Computed values

crystal, space group, case, theory, result
zinc-blende SiGe, -, -, GFN1-xTB (tight binding), shear modulus (VRH average) 39.21 GPa; isotropic Young's modulus in the Voigt–Reuss–Hill (VRH) scheme 100.4 GPa; elastic modulus C11 114.5 GPa; elastic modulus C12 57.30 GPa; elastic modulus C44 48.44 GPa
rhombohedral ZnCdS2, "R3m, no. 160", -, DFT-PBEsol, computed band gap 1.1 eV
cubic Al4SbAs3, "P-43m, no. 215", -, SCAN, m_h* (harmonic average over directions) 0.219 m_0
trigonal ZnCd2Te3, "P3m1, no. 156", -3.6% biaxial strain parallel to (0001), DFT-PBEsol, "ΔE vs. the undeformed cell 21.53 meV per atom; average in-plane normal stress (+ tensile, − compressive) -2.977 GPa"
Sr2ZrNbO6, P4/m, -, MACE-MPA-0 (machine-learned potential), elastic modulus C44 65.66 GPa; Poisson's ratio (Voigt–Reuss–Hill average) 0.280; longitudinal wave velocity of the polycrystalline aggregate 6.752 km/s; aggregate shear-wave velocity V_S 3.730 km/s; θ_D^el 514.0 K
rhombohedral SnZn2GeO6, "R3, no. 146", -, PET-OMAD-S (machine-learned potential), shear modulus (VRH average) 85.62 GPa; isotropic Young's modulus in the Voigt–Reuss–Hill (VRH) scheme 224.2 GPa; elastic modulus C11 346.5 GPa; elastic modulus C12 156.8 GPa; elastic modulus C13 125.8 GPa; elastic modulus C33 271.6 GPa
trigonal CrSe2, "P-3m1, no. 164", +0.75% biaxial strain parallel to (0001), rev-vdW-DF2, "electronic density of states near the Fermi level (within about 0.2 eV) 0.580 states/eV per atom; average Fermi velocity 3.744 10⁵ m/s; spin polarization ratio near the Fermi energy 69.48 %; largest single-site spin moment (m_max) 2.496 μ_B; ΔE vs. the undeformed cell 0.741 meV per atom; average in-plane normal stress (+ tensile, − compressive) 0.905 GPa"
rhombohedral NaCsH2, "R-3m, no. 166", -, DFT-PBEsol, lowest optical-branch frequency at the BZ center (negative for an imaginary mode) 61.41 cm⁻¹